Calculated properties

trigonal tellurium (0001), 6.0 Å film; LDA; electron affinity 5.07 eV [experimental value: Te (P3121): electron affinity = 4.6 eV]
monoclinic AlScIn2N4 (010) [Cm], 5.2 Å film; r²SCAN; electron affinity 3.79 eV
Sn3GeS5Se3, freestanding sheet; revPBE (remark: doubtful); electron affinity 5.23 eV
WS2, neutral S vacancy in a sheet, 36-atom cell; GGA-PBE; electron affinity 4.15 eV